Computed values

Pd7Mn3 (Cmmm) | r²SCAN+rVV10 (remark: the magnetic order is undecided) | magnetization M 0.5 μB/atom
InAuTi6 (Pm-3) | PBEsol | magnetization M 0.0 μB/atom
Al3BN4 (Pmn21) | r²SCAN | magnetization M 0.0 μB/atom
Ta3C2 (P-3m1) | r²SCAN | magnetization M 0.0 μB/atom
alpha-VNaO3 (C2/c) | r²SCAN | magnetization M 0.0 μB/atom
trirutile-type Ta2MgO6 | r²SCANh | magnetization M 0.0 μB/atom
marcasite-type NiSe2 (Pnnm) | PBEsol | magnetization M 0.0 μB/atom
anti-ReO3 Cu3N | r²SCAN | magnetization M 0.0 μB/atom
Ba3W2O9 (C2/c) | HSE06 | magnetization M 0.0 μB/atom
Cu3PtSr4 (Pmm2) | r²SCAN | magnetization M 0.0 μB/atom
Sc2S3-type Lu2Se3 | r²SCAN | magnetization M 0.0 μB/atom
Ti4CaN6 (Cmcm) | HSE06 | magnetization M 0.0 μB/atom